Computed values

Within r2SCAN+rVV10, a free-standing (101) film of 8 cation layers cut from polar orthorhombic (Pca21) HfO2 (polar axis c, 1×2 cell, with 1 × (OH⁻ added on the positive face and H⁺ added on the negative face) per 73 Å² cell) (remark: not checked against measurements; sensitive to the arrangement of H; the k-mesh can miss a band edge) is found to have an electron affinity of the P+ face measured from the bulk E_C of 1.27 eV and an electron affinity χ of the negatively poled surface, referenced to the bulk conduction band minimum of 2.20 eV.

the gas-phase dissociative electron attachment e⁻ + CuCp(CNMe) → CuCp + CNMe⁻ (as loosely held pieces) (CNMe: methyl isocyanide) was studied in B2GP-PLYP-D3(BJ)//ωB97X-D3(BJ) (remark: not checked against measurements), where its thermochemical reaction threshold ΔE(0 K) equals 2.54 eV.

the transition state of the gas-phase protolysis Pt(CH3)3Cp + HCOOH → Pt(HCOO)(CH3)2Cp + CH4 (singlet PES) was studied in ωB97X-D3(BJ), where its length of the developing hydrogen–carbon bond equals 1.43 Å and its Mayer bond order between the bond-forming H and C atoms equals 0.43.

Within B2GP-PLYP-D3(BJ)//ωB97X-D3(BJ), the gas-phase dissociative electron attachment e⁻ + Ir(hfac)(CO)2 → Ir(hfac)(CO)⁻ + CO (hfac: hexafluoroacetylacetonato) (remark: not checked against measurements) is found to have a thermochemical reaction threshold ΔE(0 K) of 0.55 eV.

CH3NCCH on the mixed aluminum/cobalt-terminated CoAl (110) surface was studied in r2SCAN+rVV10//rev-vdW-DF2 (remark: the same calculation in rev-vdW-DF2 missed its lab check; the slab's lower magnetic state isn't used), where its reaction energy to form it from the gases CH4, NH3 and H2 equals 3.59 eV.

Within transition-state theory on r2SCAN+rVV10, the reaction [C4H10O3P]H* + Hf(NMe2)4 → [C4H10O3P]Hf(NMe2)3* + HNMe2 (Hf(NMe2)4 = tetrakis(dimethylamido)hafnium) at a full inhibitor layer of butylphosphonic acid (bound by BuPO3H2 + OH* → PC4H10O3* + H2O; 4.5 per nm²) on monoclinic ZrO2(-111), hydroxylated (4.5 bridging OH per nm²) (1.33 nm² supercell, gas pressure 10 Pa) (remark: not checked against measurements; a product has no bond to the surface, and might desorb; other bonds change too; the reference layer relaxed to a lower form; the separated products may be too high; with estimated vibrations) is found to have an Arrhenius activation energy for desorption of the gaseous product at 250 °C of 0.68 eV, a log10 of the pre-exponential factor for product desorption in s⁻¹ at 250 °C of 16.9 and a decadic logarithm of the rate constant for release of the gaseous product from the surface in s⁻¹ at 250 °C of 10.3.

the gas-phase dissociation α-terpinene → C7H9 (SMILES CC1=CC=[C]CC1) + iPr (parent molecule: 1-isopropyl-4-methyl-1,3-cyclohexadiene) was studied in ωB97M-V//ωB97X-D3(BJ) (remark: not checked against measurements), where its bond strength (BDE, 0 K) equals 4.26 eV.

Randomly distributed C interstitials in Cu (Fm-3m) (concentration of 5.8 per 100 host sites) was studied in r2SCAN on PBEsol geometries, where its approximate Cu share of the projected DOS at the Fermi level equals 95 % and its approximate C share of the projected DOS at the Fermi level equals 5 %.

Within RPBE//r2SCAN+rVV10, the removal of one surface atom as SiBr2(g) on Si(111), with one H on each top Si atom, after replacing 7.8 H per nm² by Br (1.15 nm² cell) (remark: not checked against measurements; an upper bound) is found to have a minimum removal energy over the sites sampled, any ligands coming from the surface of 3.74 eV.

Within r2SCAN+rVV10, tetragonal (P42/nmc) Hf0.5Zr0.5O2 with Be on 9.38% of the cation sites and compensating vacancies on 4.69% of the O sites (stress-free, one quasi-random Zr15Hf14Be3O61 cell) (remark: not checked against measurements; the tetragonal cell is distorted, and is tetragonal only on average) is found to have a tr(ε_∞)/3 of 4.69.

the decomposition of adsorbed RhCl(CO)2 to adsorbed RhCl(CO) and CO over the rhodium (111) surface with 7.9 preadsorbed CO per square nanometer (surface cell area 1.01 nm²) was studied in optB88-vdW//rev-vdW-DF2 (remark: the same calculation in rev-vdW-DF2 missed its lab check on clean surfaces' barriers; an adsorbed state may be short-lived), where its energy barrier for the surface reaction from the adsorbed initial state equals 0.39 eV.

A recoiling Mg atom in MgO (Fm-3m) (bonded to 6 O, 184-atom cell at 0 K, kicked about 3° off [211], 37° from pointing at a bonded neighbour, on a line that passes 1.1 Å from the O atom 3.5 Å ahead) was studied in r2SCAN molecular dynamics, where its maximum excursion d_max of the primary knock-on atom (PKA) following a recoil of 11.9 eV equals 1.63 Å, its maximum excursion d_max of the primary knock-on atom (PKA) following a recoil of 14.3 eV equals 1.81 Å, its maximum excursion d_max of the primary knock-on atom (PKA) following a recoil of 17.2 eV equals 1.97 Å, its maximum excursion d_max of the primary knock-on atom (PKA) following a recoil of 20.6 eV equals 2.10 Å, its maximum excursion d_max of the primary knock-on atom (PKA) following a recoil of 24.8 eV equals 2.24 Å and its maximum excursion d_max of the primary knock-on atom (PKA) following a recoil of 29.7 eV equals 2.37 Å.

Within PBEsol in Quantum ESPRESSO on r2SCAN+rVV10 geometries, a wurtzite-phase ZnO(0001) layer between two platinum (111) contacts held at the same potential (8 cation layers thick, fcc Pt strained to match the film, abrupt interfaces, single domain) (remark: not checked against measurements; carriers spilled into the film in r2SCAN+rVV10, so barriers and fields reflect a pinned band edge, not the interface) is found to have a normal component of the electric field within the film (negative if directed against the polarisation) of 3.2 MV/cm.

Within dielectric-dependent r2SCAN hybrid on r2SCAN geometries, the 90° Shockley partial dislocation in C (Fd-3m) (Burgers vector 1/6⟨112⟩, line along ⟨110⟩, glide plane (111), core structure: glide set, with the single-period reconstruction, dipole array with cores 12 Å apart) (remark: the same calculation in r2SCAN missed its lab check) is found to have a core energy relative to the lowest-energy core structure in r2SCAN of 0.230 eV/Å.

Within transition-state theory on optB88-vdW//r2SCAN+rVV10, tetrakis(ethylmethylamido)hafnium adsorbed on a full inhibitor layer of butylphosphonic acid (bound by BuPO3H2 → PC4H10O3* + ½ H2; 5.7 per nm²), less one molecule per cell, on clean Ru(0001) (1.57 nm² supercell, gas pressure 10 Pa) (remark: not checked against measurements; the reference layer relaxed to a lower form; with estimated vibrations) is found to have a log10 θ_eq of the intact molecule at 250 °C, neglecting reactions of -8.4.

atomic H adsorbed on α-cristobalite SiO2(101) with 2.4 OSiMe3 and 2.4 OH per nm² (coverage 0.61 per nm²) was studied in rev-vdW-DF2//r2SCAN+rVV10 (remark: not checked against measurements; one of several forms of this termination; at best metastable, as a reacted form is lower in r2SCAN+rVV10), where its ΔE_ads (negative means binding) equals -0.12 eV and its adsorption energy referenced to half a gas-phase H2 molecule equals 2.31 eV.

Within r2SCAN meta-GGA, CoSi2 (Fm-3m) (fluorite-type structure, in compression along [110], other stresses relaxed) (remark: past the first instability in r2SCAN) is found to have a relative volume change at 14% compressive strain of -3.1 %, a relative volume change at 16% compressive strain of -4.1 %, a relative volume change at 18% compressive strain of -5.0 %, a relative volume change at 20% compressive strain of -6.0 %, a relative volume change at 21% compressive strain of -6.3 % and a relative volume change at 22% compressive strain of -6.3 %.

Within HSE06-D3//r2SCAN+rVV10, BuSH adsorbed on β-Si3N4(0001) with 6.0 NH2 and 6.0 NH per nm² (0.67 intact molecules per nm²) (remark: not checked against measurements) is found to have a ΔE_ads (negative means binding) of -0.56 eV.

Within CCSD(T)//ωB97X-D3(BJ), the gas-phase dissociative electron attachment e⁻ + MoF3(NH2) → MoF2(NH2) + F⁻ (remark: not checked against measurements) is found to have a thermochemical reaction threshold ΔE(0 K) of 1.18 eV.

Within RPBE on r2SCAN geometries, a recoil event initiated on the aluminum sublattice of AlN (P63mc) (wurtzite phase, primary knock-on atom with 4 N nearest neighbors, 192-atom simulation cell, T = 0 K, initial velocity ~3° from antiparallel to the vector to one of them, 67° from the vector to a nearest neighbor and 72° from the c-axis, aimed 1.3 Å wide of the Al atom 4.2 Å ahead, one 29.7 eV recoil event) (remark: not checked against measurements) is found to have a stored energy E_stored of the displacement damage after structural relaxation of 11.32 eV.

Within r2SCAN-D4/SMD//B3LYP-D4 with no outer waters, the aqueous equilibrium [Zr(OH)2(H2O)6]²⁺ + C4H6O6 ⇌ [Zr(C4H4O6)(H2O)6]²⁺ + 2 H2O (ligand, in any protonation state: L-tartrate) (remark: not checked against measurements, and ωB97M-V/SMD's mean absolute error on binding constants is 8.1 log units) is found to have a common logarithm of the reaction equilibrium constant at 25 °C of 7.9.

Within r2SCAN meta-GGA, an O atom (bonded to 3 In and 1 Ga; 3.03 Å from the defect) at interstitial H (charge -1; as a hydroxyl; nearest metals Ga at 2.4 Å, Ga at 2.4 Å, Ga at 2.6 Å, In at 2.9 Å and In at 3.1 Å) in amorphous In-Ga-O with In:Ga = 1:1 (remark: not checked against measurements; a learned potential made the glass; it may ionize in a larger cell; metals trap two of the electrons, and in HSE06 such forms are almost never as stable as charge +1; includes a lasting rearrangement of the glass; without the cell's charged background, about 0.2 eV higher per unit of positive charge; with the core hole its sign may differ) is found to have an O 1s BE shift (initial state only) vs. mean O BE of the defect-free film of 0.20 eV and a change in the atom's initial-state O 1s binding energy on introducing the defect of 0.04 eV.

Within B2GP-PLYP-D3(BJ)//ωB97X-D3(BJ), the gas-phase ion-pair formation e⁻ + Si(vinyl) → Si⁻ + C2H3⁺ + e⁻ (remark: not checked against measurements) is found to have a thermochemical reaction threshold ΔE(0 K) of 10.73 eV.

Within CCSD(T)//ωB97X-D3(BJ), Zr(OH)⁺ formation from gas-phase ZrCl(OH) (e⁻ + ZrCl(OH) → Zr(OH)⁺ + Cl + 2e⁻) (remark: not checked against measurements; a ground state's spin is unsure) is found to have a thermochemical reaction threshold ΔE(0 K) of 11.38 eV.

Within scalar-relativistic MP2, an isolated pair of neutral O and Sb atoms (lowest electronic state found, relative to the separate atoms) (remark: not checked against measurements) is found to have a pair potential V(r) at r = 0.5 Å of 836.0 eV, a pair potential V(r) at r = 0.6 Å of 470.1 eV, a pair potential V(r) at r = 0.7 Å of 277.8 eV, a pair potential V(r) at r = 0.8 Å of 171.6 eV, a pair potential V(r) at r = 0.9 Å of 108.6 eV and a pair potential V(r) at r = 1 Å of 67.74 eV.

Within HSE06 hybrid DFT, a silver interstitial (Ag(i)) in rutile (TiO2) (remark: a further charge may be stable; a lower state may be missing; this method missed its lab check) is found to have a highest stable charge state of 3 e and a lower end of the stable charge-state range of 0.00 e.

Within r2SCAN with spin–orbit coupling, Sc3RhC4 (Immm) (relaxed using the r2SCAN functional, a the shortest axis and c the longest) (remark: the lattice has imaginary phonons at 295 K in one or more functionals) is found to have a specific Sharvin conductance, (001) plane of 0.119 ×10¹⁵ S/m², a specific Sharvin conductance, (100) plane of 0.489 ×10¹⁵ S/m², a specific Sharvin conductance, (010) plane of 0.537 ×10¹⁵ S/m², a specific Sharvin conductance, (110) plane of 0.496 ×10¹⁵ S/m², a specific Sharvin conductance, (101) plane of 0.474 ×10¹⁵ S/m² and a specific Sharvin conductance, (011) plane of 0.512 ×10¹⁵ S/m².

the breakup of surface-bound CH2CHCHC into surface-bound CHCHCHC and H fragments on (021)-oriented, Si-terminated C49 TiSi2 (crystal axes chosen so that a < c < b) was studied in harmonic transition-state theory on RPBE//rev-vdW-DF2, where its lg(k_fwd/s⁻¹) at 200 °C equals 4.1, its lg(k_fwd/s⁻¹) at 300 °C equals 5.7, its lg(k_fwd/s⁻¹) at 400 °C equals 6.8 and its base-10 logarithm of the per-site reverse rate constant in s⁻¹ at 300 °C and unit coverages equals 6.8.

A Ga atom (bonded to 4 O at 1.79 to 1.88 Å) in amorphous InGaZnO_x (In/Ga/Zn molar ratio 1/3/6) (non-defective cell, melt-quench realization 2) was studied in LAK on r2SCAN geometries (remark: such values missed their lab check; a learned potential made the glass; the sign means little, as η is near 1), where its gallium-71 quadrupolar coupling C_Q equals -13.4 MHz.

the gas-phase dissociative electron attachment e⁻ + CHF2CHF → CHF=CHF + F⁻ (parent molecule: 1,2,2-trifluoroethyl radical) was studied in PBE0-D3(BJ)//ωB97X-D3(BJ) (remark: not checked against measurements), where its thermochemical reaction threshold ΔE(0 K) equals -0.72 eV.

Within optB88-vdW//rev-vdW-DF2, the step in which adsorbed Al(C2H5)2 and adsorbed TiCl4 react to give adsorbed Al(C2H5)2Cl and adsorbed TiCl3 on Al-terminated Al3Ti(110) (remark: the same calculation in rev-vdW-DF2 missed its lab check) is found to have an activation energy relative to the separately adsorbed reactants of 0.50 eV.

Within scalar-relativistic r2SCAN, an isolated pair of neutral Fe and Kr atoms (lowest electronic state found, positive if the Kr end is positive) is found to have a dipole moment with the atoms 0.6 Å apart of 2.65 D, a dipole moment with the atoms 0.7 Å apart of 2.08 D, a dipole moment with the atoms 0.8 Å apart of 0.42 D, a dipole moment with the atoms 0.9 Å apart of -0.20 D, a dipole moment with the atoms 1 Å apart of 0.12 D and a dipole moment with the atoms 1.1 Å apart of -0.48 D.